Ca7NiIr2O12 (R32, no. 155) / PBE+U / a: 9.328 angstrom / unit cell dimension c: 11.14 angstrom
clinopyroxene NaTiSi2O6, uniaxial [100] strain of -1.5% / MACE-MPA-0 (machine-learned potential) / strain energy: 1.224 meV atom⁻¹ / uniaxial stress (+ tensile, − compressive): -2.265 GPa